Compound & Space group & Case & Functional & Result \\
\hline
Ni7AuIn4 & P-6m2 & - & PBEsol & mean density of states in a window of roughly ±0.4 eV centred on EF 0.738 states/eV per atom \\
LaMnSbO6 & P312 & - & r2SCAN & hole effective mass (harmonic mean over directions) 2.812 mₑ; maximum local spin moment 2.648 μB; orbital moment of the most magnetic element -0.018 μB \\
Cs2Li4ReO6 & P-3m1 & - & LDA+U & mean density of states in a window of roughly ±0.4 eV centred on EF 0.395 states/eV per atom; DOS spin polarization near EF 36.89 %; maximum local spin moment 0.379 μB \\
RbFeF6 & R-3m & spins parallel & r2SCANh & computed electronic band gap 3.09 eV \\
Sn2GePb & I-42d & - & r2SCAN & mass density 6.448 g/cm³; average nearest-neighbor distance 2.733 Å; unit-cell edge length a 6.456 Å; cell length c 12.78 Å; mean Pb-site bond distance (CN = 4) 2.908 Å \\
CoNiGeSi & Pm & -0.5% biaxial strain in the (001) plane & r2SCAN & mean atomic volume 12.3 A^3/atom \\
HgZn4As3 & R-3m & - & PET-OMAD-S (machine-learned potential) & second-order elastic constant C44 13.02 GPa; isotropic Poisson ratio (VRH) 0.365; longitudinal wave speed cL in a polycrystal 3.265 km/s; shear sound speed (polycrystalline) 1.507 km/s; θD from elastic constants 187.3 K \\
C16H8Br8GaS4Se8 & C2/c & +1% uniaxial strain along [001], other dimensions held & r2SCAN+D3(BJ) & average nearest-neighbor distance 1.566 Å; minimum first-shell coordination distance d_min of C 1.089 Å; longest C–neighbour distance in the first coordination sphere 1.358 Å \\